Calculated properties

* CoRh4Al5 (P4/m): PBEsol atomic volume 12.8 Å³/atom
* ordered Mg₀.₇₅Zn₀.₂₅O (No. 166): rigid-ion Morse (force field) atomic volume 9.4 Å³/atom
* BeMgGe₂Sb₄ (No. 82): HSE06 (remark: doubtful: it includes the strain energy of another functional's geometry) formation energy per atom -0.04 eV/atom
* Zn₂PdLaSi (No. 44): TM atomic volume 18.3 Å³/atom
* CaSr₂SbBrCl₂ (No. 123): PBEsol orientationally averaged effective hole mass (harmonic average) 0.309 m0, Hill shear modulus 19.18 GPa, E_VRH 47.64 GPa, second-order elastic constant C11 69.85 GPa, second-order elastic constant C12 6.69 GPa, second-order elastic constant C13 8.98 GPa
* CaLiAs (I4/mmm): OFR2 formation energy per atom -0.96 eV/atom
* InSe (No. 12), (100) plane strained biaxially by +0.75%: PET-MAD-S 1.6+D3(BJ) (machine-learned potential) (remark: doubtful: it relaxed to a cell whose proportions differ from the given one's by over 8%) atomic volume 27.2 Å³/atom
* Nb₂HfTe₆ (No. 162): vdW-DF-cx atomic volume 26.5 Å³/atom
* Zn₂YSbO₆ (No. 146): SG4 conduction-band effective mass 0.30 m0
* Cd4SnSe5 (I4/mmm), on the lattice of Cd4SnS5: r²SCAN electronic density of states near the Fermi level (within about 0.2 eV) 0.137 states/eV per atom
* TlNb₈ (No. 69): PBEsol electronic density of states near the Fermi level (within about 0.2 eV) 0.945 states/eV per atom, Hill shear modulus 55.04 GPa, E_VRH 149.5 GPa, ν_VRH 0.358, longitudinal sound speed in the polycrystalline material 5.062 km/s, polycrystalline transverse sound velocity 2.380 km/s
* InGa2Al3As6 (Pmm2): LDA atomic volume 23.1 Å³/atom
* Ga₂SrP₂ (No. 166): PBEsol+D3(BJ) Hill shear modulus 46.80 GPa, E_VRH 114.8 GPa, second-order elastic constant C11 145.1 GPa, second-order elastic constant C12 32.98 GPa, second-order elastic constant C13 38.08 GPa, second-order elastic constant C33 122.3 GPa
* VMoHf₂N₂ (No. 6): PBEsol longitudinal sound speed in the polycrystalline material 5.938 km/s, polycrystalline transverse sound velocity 3.274 km/s, Debye temperature derived from elastic moduli 463.7 K
* Cu₂ScYO₄ (No. 164): PBEsol (remark: without LO-TO splitting) top zone-centre optical mode 733 cm^-1
* Ti2SiSb3 (P-4m2): r²SCAN formation energy per atom -0.39 eV/atom
* Ba2NiN2 (Fmmm): r²SCAN formation energy per atom -0.62 eV/atom
* Mg₂Cd₄Se₅Te (No. 8): HSE06 maximum phonon frequency at Γ (simulation cell) 290.8 cm^-1
* InYF₆ (No. 225): PET-MAD-S 1.6 (machine-learned potential) atomic volume 19.1 Å³/atom
* ordered Mn₂FeSi₀.₅Ge₂.₅ (No. 71): SevenNet-0 (machine-learned potential) polycrystalline transverse sound velocity 2.441 km/s, Debye temperature derived from elastic moduli 333.2 K
* K3H2F (I4/mmm): r²SCAN mean high-frequency relative permittivity 2.352, long-wavelength index of refraction (isotropic average) 1.534, refractive index difference ne − no -0.008
* Ga₃Cu₂ (No. 164), lattice fixed to that of Cu₂Al₃: HSE06 electronic density of states near the Fermi level (within about 0.2 eV) 0.309 states/eV per atom
* YZnGa (P63mc), at 12 GPa: r²SCAN atomic volume 17.7 Å³/atom
* Ag2Zn2In2TeSe5 (P1): HSE06 calculated bandgap 0.95 eV